At the r2SCAN+rVV10 level, TaVB4 (Pmma) shows a density of states within about 0.4 eV of the Fermi level of 0.380 states/eV per atom.
At the TASK level, Nb6MoMn (Cmmm) shows a density of states within about 0.4 eV of the Fermi level of 0.813 states/eV per atom.
According to DFT-PBEsol, HfSi6CGe6 (Cm) has a density of states within about 0.4 eV of the Fermi level of 0.280 states/eV per atom.
According to rMS-RPBEl, Ni2Pt2Al5Si3 (Fmm2) has a density of states within about 0.4 eV of the Fermi level of 0.315 states/eV per atom.
At the DFT-HSE06 level, Mo10B4AsP (I422) (+2% uniaxial strain along [100], other dimensions held) shows a density of states within about 0.4 eV of the Fermi level of 0.540 states/eV per atom, an energy relative to the unstrained cell of 7.437 meV/atom and a uniaxial stress, positive in tension of 9.252 GPa.
According to DFT-PBEsol, YBa2Au3O6 (P4/mmm) (on the lattice of YBa2Cu3O6) (remark: doubtful) has a density of states within about 0.4 eV of the Fermi level of 0.171 states/eV per atom.
According to DFT-PBEsol, La2InTe (R-3m) (R-3m order) has a density of states within about 0.4 eV of the Fermi level of 0.645 states/eV per atom.
At the DFT (LDA) level, VPt3Se6Te2 (P3m1) (+1% uniaxial strain along [11-20]) (remark: doubtful: the cells may differ in a second way, such as a distortion that only some of them made, so their differences needn't come from the stated change) shows a density of states within about 0.4 eV of the Fermi level of 0.462 states/eV per atom.
According to HSE06+D3(BJ), TaWSn2S8 (P3m1) (on the lattice of TaWV2S8) has a density of states within about 0.4 eV of the Fermi level of 0.192 states/eV per atom.
According to vdW-DF3-opt1, HfZr3Zn2Al6 (R3m) has a density of states within about 0.4 eV of the Fermi level of 0.510 states/eV per atom.
At the DFT-HSE06 level, Hf3NbC2Si2 (P3m1) shows a density of states within about 0.4 eV of the Fermi level of 0.320 states/eV per atom.
According to DFT-r2SCAN, Ta3Nb2CrC6 (P3m1) (-4.5% uniaxial strain along [1-100], other dimensions held) has a density of states within about 0.4 eV of the Fermi level of 0.304 states/eV per atom, a spin polarisation near the Fermi level of 2.63 % and a largest spin moment on one atom of 2.025 μB.